* diffusion of the Rh vacancy along the coincidence interface of RhAl(110) with O-terminated α-quartz SiO2(0001), matched at 10:6 surface cells, rotated by 0°, SiO2 strained by 0.9% and -1.1%: DFT-PBEsol (remark: the same calculation in r2SCAN missed its lab check; an idealized interface; metastable, as the host can rebuild around the defect) segregation energy of the defect from the RhAl lattice interior (negative = trapped at the boundary) -1.60 eV
* Al self-interstitial migration along the CsCl-type RhAl Σ3[1-10](112) STGB: RPBE (remark: not checked against measurements) segregation energy of the defect from the RhAl lattice interior (negative = trapped at the boundary) -2.84 eV